Computed values

According to r²SCAN, the (100) surface plane of VW₂Al (space group Ama2) (W termination above VWAl) has an E_vac − E_F of 3.72 eV.
According to r²SCAN, the (112) surface plane of Sr₅Sn₃ (space group I4/mcm) (2 Sr termination above Sr) has an E_vac − E_F of 2.20 eV.
According to r²SCAN, the (01-12) surface plane of ordered Hf₀.₃₇₅Zr₀.₆₂₅N (space group R-3m) (Hf₂Zr₂N₄ termination above HfZr₃N₄) has an E_vac − E_F of 2.13 eV.
At the r²SCAN level, the (10-12) surface of MgHfZn4 (space group P6/mmm) (ending in Zn over Zn and MgHf) shows an E_vac − E_F of 4.24 eV.
At the r²SCAN level, the (100) surface plane of Cu₃SbS₄ (space group Pmn2₁) (CuSbS₂ termination above Cu₂S₂) shows an E_vac − E_F of 5.31 eV.
According to r2SCAN+rVV10, the (211) surface of La4Bi3 (space group I-43d) (ending in half a plane of La over La and Bi) has an E_vac − E_F of 2.75 eV.
According to r²SCAN, the (001) surface plane of ZrRh₂Pt (space group P4/mmm) (2 Rh termination above ZrPt) has an E_vac − E_F of 4.70 eV.
At the r²SCAN level, the (111) surface plane of TiAu₂Zn (space group Fm-3m) (Zn termination above Au) shows an E_vac − E_F of 4.53 eV.
At the r²SCAN level, the (010) surface plane of Fe₅B₂ (space group Cmmm) (Fe termination above B) shows an E_vac − E_F of 4.29 eV.
According to r²SCAN, the (31-1) surface plane of Zr₄N₃ (space group C2/m) (Zr₄N₃ termination above Zr₄N₃) has an E_vac − E_F of 2.79 eV.
According to r²SCAN, the (01-12) surface of Ba2Mg17 (space group R-3m) (ending in half a plane of Mg over Ba) has an E_vac − E_F of 3.20 eV.
According to r²SCAN, the (11-1) surface plane of Hg₂P₃Cl (space group C2/c) (Hg termination above Cl) has an E_vac − E_F of 5.58 eV.
At the r²SCAN level, the (100) surface plane of beta′-NbRu (Nb termination above Ru) shows an E_vac − E_F of 4.01 eV.
According to r²SCAN, the (110) surface plane of Zr₂Co (space group I4/mcm) (half a plane of Zr termination above Zr) has an E_vac − E_F of 3.43 eV.
According to r²SCAN, the (103) surface of LaCo2B2 (space group I4/mmm) (ending in Co over LaB2) has an E_vac − E_F of 3.53 eV.
At the r²SCAN level, the (100) surface plane of La₂Mg₄PtAg (space group Amm2) (half a plane of Mg termination above Mg and LaPt) shows an E_vac − E_F of 3.33 eV.
At the r²SCAN level, the (221) surface of NdB4 (space group P4/mbm) (ending in Nd over 4 B) shows an E_vac − E_F of 3.51 eV.
At the r²SCAN level, the (110) surface of Cu3Sn (space group Cmcm) (ending in Cu over Cu, Sn, Cu and Sn) shows an E_vac − E_F of 4.45 eV.
According to r2SCAN+rVV10, the (001) surface plane of CuHg₂GaTe₄ (space group I-4) (2 Te termination above HgGa) has an E_vac − E_F of 4.52 eV.
At the r²SCAN level, the (010) surface plane of Ba₂Rh₂In₃ (space group C2/m) (Ba₂Rh₂In₃ termination above Ba₂Rh₂In₃) shows an E_vac − E_F of 2.73 eV.
According to r²SCAN, the (151) surface plane of La₃Sn₇ (space group Cmmm) (LaSn termination above 2 Sn, LaSn and 2 Sn) has an E_vac − E_F of 3.49 eV.
According to r²SCAN, the (100) surface of D03 Ta3W (space group Fm-3m) (ending in 2 Ta over TaW) has an E_vac − E_F of 3.81 eV.
According to r²SCAN, the (0001) surface of Mg4IrPdSi2 (space group P-6m2) (ending in Mg over IrSi) has an E_vac − E_F of 2.41 eV.
At the r²SCAN level, the (001) surface plane of Ca₃Zn₃Al (space group Cmcm) (CaZn termination above Ca) shows an E_vac − E_F of 3.11 eV.
At the r²SCAN level, the (010) surface of Ba3Pt2O7 (space group Cc) (ending in 3 O over Ba3Pt3O2) shows an E_vac − E_F of 4.18 eV.
At the r²SCAN level, the (110) surface plane of Tb₄FeGa₁₂ (space group Im-3m) (half a plane of Ga termination above Tb₂Ga₂) shows an E_vac − E_F of 3.92 eV.
According to r²SCAN, the (100) surface plane of Ru₄Si₃ (space group Pnma) (Ru (out of Ru₂Si₂) termination above RuSi (out of Ru₃Si), 2 Ru (out of Ru₃Si), Si, RuSi₂ (out of Ru₂Si₂) and Si) has an E_vac − E_F of 4.55 eV.
At the r²SCAN level, the (111) surface of RuAl2 (space group Fddd) (ending in Al over Al and Ru) shows an E_vac − E_F of 4.28 eV.
At the r²SCAN level, the (100) surface plane of skutterudite LaPt₄Ge₁₂ (4 Ge termination above 4 Pt) shows an E_vac − E_F of 4.75 eV.
According to r²SCAN, the (001) surface of Ca5MgZn2 (space group I4/mcm) (ending in 2 Ca over CaZn2) has an E_vac − E_F of 2.74 eV.
At the r²SCAN level, the (110) surface plane of V₆GaSi (space group Pm-3) (half a plane of V termination above 2 V and GaSi) shows an E_vac − E_F of 3.95 eV.
According to r²SCAN, the (211) surface plane of YRu₄P₁₂ (space group Im-3) (Ru (out of YRu₂) termination above P) has an E_vac − E_F of 4.42 eV.